Simulation summary

hybrid DFT (HSE06) run on inverse spinel Zn2SnO4 (#91), Ar_i (remark: the carriers may be the host's own; a lower state may be missing; the guest may have taken a host atom's site; the host's gap may be too narrow; this method missed its lab check) finished: (2+/0) defect level above the top of the valence band = 1.69 eV, (2+/0) defect level below the bottom of the conduction band = 1.62 eV
hybrid DFT (HSE06) run on cubic BAs (#216), (V_B–Si_As) defect complex, in its lowest form at each charge (remark: not checked against measurements) finished: shift of the defect formation energy on -1.5% hydrostatic volume change, q = -1, Fermi level pinned at the valence band maximum = -54 meV, shift of the defect formation energy on +1.5% hydrostatic volume change, q = -1, Fermi level pinned at the valence band maximum = 40 meV, E_f(ε) − E_f(0) for charge state q = -1 with E_F at the VBM, biaxial strain ε = -2% in the (001) plane, most favorable orientation = -497 meV, E_f(ε) − E_f(0) for charge state q = -1 with E_F at the VBM, biaxial strain ε = +2% in the (001) plane, most favorable orientation = -257 meV, ΔE_form (-1% strain, uniaxial stress ∥ [110], q = -1, E_F at VBM, most stable orientation) = -176 meV, ΔE_form (+1% strain, uniaxial stress ∥ [110], q = -1, E_F at VBM, most stable orientation) = -107 meV
LAK on r2SCAN geometries run on non-crystalline In-Zn oxide of metal composition In:Zn = 1:3, O atom (bonded to 1 In and 3 Zn at 1.95 to 2.14 Å), defect-free, quenched sample 6 (remark: such values missed their lab check; a learned potential made the glass) finished: C_Q(¹⁷O) = -2.31 MHz
rev-vdW-DF2 run on AlCl3* + CuI* → AlCl3I* + Cu* on Al/Cu-terminated η2-CuAl(001) (b < c < a setting) (remark: the barrier may be too low, as DFT didn't follow the whole path) finished: r(Cu···I) of the scissile bond in the transition structure = 4.53 angstrom, Al···I distance in the TS geometry (bond making) = 3.37 angstrom, TS imaginary mode frequency with a frozen slab (absolute value) = 66 1/cm, net Bader charge on the adsorbate in the activated complex = -1.85 e, change in forward activation energy on including zero-point energy = -0.01 eV
CCSD(T)//ωB97X-D3(BJ) run on gas-phase ion-pair formation e⁻ + TeH(NHtBu) → Te(NHtBu)⁺ + H⁻ + e⁻ (remark: not checked against measurements; a ground state's spin is unsure) finished: thermochemical threshold at 0 K = 9.25 eV
DFT (r2SCAN) run on 4H-SiC (P63mc), Si on C's site next to interstitial O, on the quasi-cubic site of C, net spin 1 μB at charge +1 and 0 μB at charge 0 (remark: one charge is never the lowest (negative U); the carrier changes its orbital on the way; from an extrapolated curve; such barriers missed their lab check, and real ones can be far lower) finished: classical hole capture barrier at charge 0 from the configuration coordinate diagram = 0.01 eV
r2SCAN molecular dynamics run on reconstructed amorphous SiO2 with free OH, plus 5.5 HF per nm², recoil ejection of HF from the surface, kick along the outward normal to the group HF as a whole, which has no covalent bonds to the surface and whose F lies 2.78 Å below the highest atom, 1.45 nm² cell at 0 K, one trajectory after a recoil of 1.144 eV (remark: may be off, as the trajectory didn't conserve energy well; a learned potential made the glass) finished: rise in potential energy 16.3 fs into the simulation = 0.07 eV, rise in potential energy 32.8 fs into the simulation = 0.16 eV, rise in potential energy 49.3 fs into the simulation = 0.22 eV, rise in potential energy 68.8 fs into the simulation = 0.28 eV, rise in potential energy 88.3 fs into the simulation = 0.35 eV, rise in potential energy 109.3 fs into the simulation = 0.41 eV
DFT (r2SCAN) run on InGaZnO4 in a low-density amorphous state at 5.53 g/cm³, O atom (bonded to 2 Ga and 1 Zn; 2.80 Å from the defect) at two interstitial H from a split H2 (charge 0; as one H on metal and a hydroxyl; the metals nearest to either H are Zn at 1.6 Å, Ga at 2.4 Å, Zn at 2.5 Å, Ga at 2.6 Å and Zn at 2.7 Å) (remark: such values missed their lab check; a learned potential made the glass) finished: C_Q(¹⁷O) = -4.94 MHz, asymmetry η_Q of the quadrupole coupling tensor = 0.25
hybrid DFT (HSE06) run on wurtzite ZnO (P63mc), Ga on Zn's site next to a vacancy of Zn, in its lowest form at each charge (remark: not checked against measurements) finished: hydrostatic strain-induced shift in formation energy for charge state q = 0 at ΔV/V = -1.5% = 14 meV, hydrostatic strain-induced shift in formation energy for charge state q = 0 at ΔV/V = +1.5% = -32 meV, strain-induced shift in formation energy under -2% in-plane biaxial strain on (001), charge state q = 0 = -29 meV, strain-induced shift in formation energy under +2% in-plane biaxial strain on (001), charge state q = 0 = -51 meV, ΔE_form (-1% strain, uniaxial stress ∥ [100], q = 0, most stable orientation) = -4 meV, ΔE_form (+1% strain, uniaxial stress ∥ [100], q = 0, most stable orientation) = -8 meV
r2SCAN ΔSCF run on amorphous In-Ga-Zn oxide (In:Ga:Zn = 2:3:1), metal with a share of the trapped electrons at an O vacancy (charge 0) (remark: not checked against measurements; a learned potential made the glass; some sites may ionize in a larger cell; some sites include a lasting rearrangement of the glass) finished: average In 3d binding energy shift for 26 sites occupied by In, with respect to the In average in the defect-free film = -0.39 eV, In 3d binding energy minus its mean value in the defect-free film (minimum over 26 In sites) = -1.17 eV, maximum ΔE_B(In 3d) over 26 In-occupied sites, referenced to the mean for In in the defect-free film = 0.07 eV, 1σ width of the In 3d core-level shift (CLS) distribution for the 26 sites where that species is In = 0.29 eV, mean In 3d core-level binding-energy shift over the 8 sites bonded to 3 O (relative to the In mean in the defect-free film) = -0.43 eV, mean In 3d core-level binding-energy shift over the 13 sites bonded to 4 O (relative to the In mean in the defect-free film) = -0.35 eV
rev-vdW-DF2 on r2SCAN+rVV10 geometries run on a-Si:H with C_H = 10 at.% (simulation cell: H12Si108), reaction Si-H + H2S → Si-SH + H2 of one molecule with one Si-H bond, mean over 3 typical bonds (remark: barely checked against measurements; a learned potential made the glass; some cells of the glass have a lower form; probably about 0.2 eV too low, to judge by coupled cluster on molecules) finished: relative TS energy ΔE_TS (w.r.t. the gas-phase reactant and guest-free glass) = 1.66 eV
DFT (PBEsol) run on otherwise H-terminated Si(001)-2×1, band of the rock of SiH3 bonded to Ge (2 modes per cell) at the reacting site after the step SiH3CH3(g) → SiH3* + CH3* (at the two atoms of one dimer (bare Si and bare Ge)), 2.4 nm² cell (remark: the product may have lower forms) finished: intensity-weighted harmonic frequency ΣI_iω_i/ΣI_i = 476 1/cm
DFT (PBEsol) run on zinc blende GaAs (#216), N_i, in the lowest form on its migration path (remark: the same calculation in r2SCAN missed its lab check) finished: relaxation volume of the defect with charge -1, electron chemical potential at the VBM = 9.9 Å³, ΔV_rel (q = -1, E_F = E_C) = -7.3 Å³
HSE06 on r2SCAN+rVV10 geometries run on Ca/Nb co-substituted Pca2₁ HfO2 (Ca on 6.25% of cation sites, Nb on 12.5% of cation sites), stress-free, one quasi-random Hf26Nb4Ca2O64 cell, lowest unconstrained path found for polarization reversal in 32 formula units finished: calculated energy band gap (at the transition state) = 4.4 eV
DFT (LDA) run on anatase TiO2 supercell of 16 formula units with 1 Ti replaced by Lu and 1 H added interstitially, lowest arrangement found, stress-free, space group Pm, the ideal anatase cell's axes a ≤ b, single domain at 0 K and fixed strain (remark: the same calculation in r2SCAN+rVV10 missed its lab check) finished: directionally averaged static relative permittivity ε_r = 48.1, static dielectric constant ε_0 in the a direction = 69.6, static relative permittivity along the b axis = 49.3, static k value in the c direction = 25.2
DFT (LDA) run on an SnS-type monolayer of SnSiSSe (Si and Se above, Sn and S below), relaxed from a polar start (remark: not checked against measurements; another form is lower than the polar one) finished: valence-band maximum (VBM) vs. vacuum above the slab = -4.695 eV, conduction band minimum relative to the top vacuum level = -4.140 eV
r2SCAN with semicore states run on non-crystalline Ga-Zn oxide of metal composition Ga:Zn = 1:2, O atom (bonded to 1 Ga and 3 Zn at 1.88 to 2.13 Å), defect-free, quenched sample 7 (remark: such values missed their lab check; a learned potential made the glass) finished: C_Q(¹⁷O) = 3.38 MHz
r2SCAN + T-matrix and Boltzmann transport run on hexagonal InN, As_N, neutral, 1e20 defects/cm³ (remark: this method missed its lab check) finished: mean phonon scattering rate at 0.5 THz due solely to defect-induced IFC changes = 0.013 ns⁻¹, mean phonon scattering rate at 1 THz due solely to defect-induced IFC changes = 0.33 ns⁻¹, mean phonon scattering rate at 1.5 THz due solely to defect-induced IFC changes = 3.7 ns⁻¹, mean phonon scattering rate at 2 THz due solely to defect-induced IFC changes = 50 ns⁻¹, mean phonon scattering rate at 3 THz due solely to defect-induced IFC changes = 53 ns⁻¹, mean phonon scattering rate at 4 THz due solely to defect-induced IFC changes = 42 ns⁻¹
r2SCAN ΔSCF on r2SCAN+rVV10 geometries run on a-HfO2 (6.7 F/nm²), Si atom (bonded to 3 H and Si; one of 2 alike) of intact adsorbed Si2H6, coverage 0.84 per nm² (remark: not checked against measurements; one small patch, and a learned potential made the glass; the surface is metastable, as it has a lower form) finished: Si 2p3/2 BE shift (reference: Si attached to Si and 3 H in Si2H6 vapor) = 0.08 eV, ΔBE_initial-state(Si 2p3/2) vs. Si bonded to 3 H and Si in Si2H6(g) = 1.31 eV, relaxation contribution to the Si 2p3/2 chemical shift, referenced to silicon bonded to 3 H and one Si in the free Si2H6 molecule = -1.23 eV
DFT (r2SCAN) run on hexagonal MoP (#187), freestanding (0001) thin film (t = 3.02 nm), 19 atomic layers, both faces Mo-terminated, with 5.5 N atoms/nm² adsorbed in an ordered layer on the top face (remark: not checked against measurements) finished: energy of adsorption per nitrogen atom from 1/2 N2, negative when bound, neglecting zero-point vibrations = -2.00 eV
r2SCAN+rVV10 run on polar o-ZrO2 with 6.25% of the cations replaced by Er and 1.56% of the O sites left vacant as compensation, (001) film at 0% biaxial strain, one quasi-random Zr30Er2O63 cell, uniform polarization reversal with the polar and spacer layers swapping roles finished: mean anion travel with respect to the cation sublattice = 0.528 angstrom, effective anion charge averaged over the switching path = -1.97 e
PBEsol on r2SCAN geometries run on orthorhombic Mo2C (#60), diffusion of interstitial Au, axes a < c < b (remark: not checked against measurements) finished: diffusion barrier along [001] = 0.70 eV, upper bound on E_m for in-plane migration in (010) = 2.29 eV, upper bound on the migration barrier for three-dimensional diffusion = 2.44 eV, highest saddle-point energy along the Au diffusion path relative to bulk Au = 7.58 eV
DFT (r2SCAN) run on amorphous In-Ga-Zn oxide (In:Ga:Zn = 5:1:6), O atom (bonded to 3 In and 1 Zn; 2.54 Å from the defect) at interstitial H (charge -1; as H on metal; nearest metals Zn at 1.7 Å, Zn at 1.9 Å, In at 2.3 Å, Zn at 2.5 Å and Zn at 3.1 Å) (remark: such values missed their lab check; a learned potential made the glass; usually not the lowest form at this charge; includes a lasting rearrangement of the glass) finished: C_Q(¹⁷O) = -1.81 MHz, asymmetry η_Q of the quadrupole coupling tensor = 0.22
rev-vdW-DF2 run on a bilayer of α-In2Se3-type In2Te3 (fourfold side down) in AbBcA BcCaB stacking, sites lettered from the bottom, anions in capitals (remark: not checked against measurements; rough, as the gap is nearly or fully closed; a layer's own planes slip at some shifts, so it may keep its form only by symmetry) finished: valence-band maximum (VBM) vs. vacuum above the slab = -5.636 eV, conduction band minimum relative to the top vacuum level = -5.619 eV
DFT (r2SCAN) run on w-AlN, (Ge_Al–Be_Al) defect complex, in its lowest form at each charge (remark: not checked against measurements) finished: lowest eigenvalue of the elastic dipole tensor in charge state +1, with the Fermi level at the VBM (positive for lattice expansion) = -6.6 eV, middle of the three eigenvalues of the elastic dipole P, charge state q = +1, Fermi level pinned at the VBM, P > 0 for expansion = -6.2 eV, highest elastic dipole principal value for the defect with charge +1, Fermi level at the top of the valence band (expansion positive) = 5.8 eV
hybrid DFT (HSE06) run on ordered Hf0.5Zr0.5O2 (#7), (V_O–Mg_Hf) defect complex, an ordered alloy, in its lowest form at each charge (remark: the supercell may bias an open shell's anisotropy; not checked against measurements) finished: gradient of formation energy against tensile biaxial strain, (001) plane, charge -1, p-type limit (E_F at VBM) = 29 meV/%, rate of change of formation energy with axial tensile strain, stress applied along [100] only, charge -1, electron chemical potential at the valence band maximum = 42 meV/%
TASK on r2SCAN geometries run on cubic SrTiO3 (Pm-3m) containing 2.1×10²¹ cm⁻³ substitutional Ta on Ti sites (12.5% site fraction), periodic array of neutral dopants, at the undoped r2SCAN lattice, no spin-orbit coupling (remark: the same calculation in HSE06 missed its lab check; forms that distort the whole host were lower) finished: optical mass m_opt of the unperturbed host bands filled to the same electron concentration = 0.803 mₑ, unscreened plasma energy of the undoped host in the rigid-band approximation at the same electron concentration = 1.90 eV
DFT (r2SCAN) run on GaP (F-43m), Si on P's site at the P core of the Lomer edge dislocation, Burgers vector 1/2⟨110⟩, line along ⟨110⟩, glide plane (001), core structure: 5/7 ring, one defect per 15.4 Å of line (remark: this method missed its lab check in Si; includes the potential of a charged line, which depends on the cell; the crystal between the cell's cores is strongly sheared) finished: binding energy to the dislocation in charge state -1 (positive = attractive) = 0.98 eV
r2SCAN + harmonic transition-state theory run on Ta4N3 (I4/mmm), F migration by the interstitial mechanism, on the way F takes a site of N and pushes that atom out, in the fastest direction, nearly isotropic, under 1 bar of F2, as if the solution stayed dilute and no compound formed (remark: not checked against measurements) finished: base-10 logarithm of the permeability in atoms per meter per second at 100 °C = -16.6, base-10 logarithm of the permeability in atoms per meter per second at 400 °C = -1.1, base-10 logarithm of the permeability in atoms per meter per second at 800 °C = 6.1
HSE06 on r2SCAN geometries run on amorphous In-Ga-Zn-O (In:Ga:Zn = 2:1:2), O atom (bonded to 2 In and 1 Ga; 1.61 Å from the defect) at interstitial H (charge +1; as a hydroxyl; nearest metals In at 2.6 Å, Zn at 2.7 Å, In at 2.7 Å, Ga at 2.7 Å and In at 3.0 Å) (remark: such values missed their lab check; a learned potential made the glass) finished: C_Q(¹⁷O) = 3.75 MHz
optB86b-vdW on r2SCAN geometries run on cubic RuTi (#221), Zr diffusing by the vacancy mechanism, starting from Zr on Ru's site and a vacancy of Ru, whose lowest pair has Zr moved to Ti's site, rich limits set by the pure elements or spontaneous vacancies, ignoring other compounds (remark: the same calculation in r2SCAN missed its lab check; a structure wasn't relaxed in its final electronic state; may not be converged with the cell's size; an upper bound; diffusion in real samples may be far faster) finished: activation energy of diffusion with equilibrium vacancies, Ru-rich = 6.53 eV, activation energy of diffusion with equilibrium vacancies, Ti-rich = 5.00 eV
ωB97X-D3(BJ) run on protolysis of Rh(EtCp)(CO)2 with CH3SH in the gas phase, yielding Rh(CH3S)(CO)2 + EtCpH, EtCpH: 1-ethylcyclopentadiene finished: activation entropy ΔS‡ at 298 K and 1 bar for the singlet pathway from isolated reactants = -177.1 J/(mol K), zero-point energy correction to the activation enthalpy from separated reactants (singlet pathway) = -4.8 kJ mol⁻¹